- Mn₂ZrSnO₆ (R3, #146): PBEsol lattice constant a 5.349 Å, lattice constant c 14.28 Å, density 5.853 g/cm³, mean distance to the nearest neighbour 2.057 Å
- ordered Mg₀.₇₅Zn₀.₂₅O (P4/mmm, #123): PBE lattice constant a 3.022 Å, lattice constant c 8.538 Å, density 4.308 g/cm³, mean distance to the nearest neighbour 2.124 Å, shortest distance from O to its first shell of neighbours 2.107 Å, longest distance from O to its first shell of neighbours 2.162 Å
- Na₂Mg₃Te₄ (P4̄3m, #215): WC volume 33.8 Å³/atom
- KCr₃O₈ (C2/m, #12), +1% uniaxial deformation along [001]: PBE net moment 0.25 μB/atom
- ordered Sb₂S₀.₅SeTe₁.₅ (Cm, #8), -2% isotropic strain within the (001) plane: PBE+D3(BJ) energy relative to the unstrained cell 5.013 meV/atom, mean in-plane stress, positive in tension -1.442 GPa
- Cr3Si-type V₃Ni: PBEsol volume 12.2 Å³/atom
- Co2Pt3Si10 (I4/mmm), +1.2% biaxial strain in the (001) plane: r²SCAN volume 14.6 Å³/atom
- CaHf₂W₂S₆ (P4/mmm, #123): PET-OMAD-S (machine-learned potential) lowest optical phonon at the zone centre (negative if imaginary) -100.8 cm⁻¹
- Al₃B₄N₇ (Cm, #8), at 8 GPa: LDA computed smallest direct gap 2.797 eV
- ordered Ga₀.₅Al₀.₅N (P3m1, #156), +2% isotropic strain within the (112̄0) plane: PBEsol static permittivity 9.8
- ordered Sn₀.₅Ge₀.₅O₂ (P4̄2₁m, #113), [100]–[001] shear strain: +2.25%: rigid-ion Morse (force field) energy relative to the unstrained cell 2.365 meV/atom, shear stress 3.150 GPa
- Ga₃AsSb₂ (Cm, #8), chemically ordered, Imm2: PBE computed band gap 0.00 eV
- MoN (I4/mmm): PBEsol density of states within about 0.2 eV of the Fermi level 0.470 states/eV per atom
- NbCr3C4 (Pmmm): r²SCAN net moment 0.77 μB/atom
- Cu₂WS₄ (copper tungsten sulfide), 2D form, uniaxial strain of +1% in the sheet plane, transverse to the shortest primitive vector: PBEsol electron affinity 4.12 eV
- cubic perovskite PbSnO3 (Pm-3m): PBEsol energy of formation -1.39 eV/atom